## La2Pt2Si3Ge in Amm2
BEEF-vdW results
remark: doubtful: it includes the strain energy of another functional's geometry
mixing energy relative to LaPtSi2 and LaPtGe2 in the Cmcm structure: -18.35 meV atom⁻¹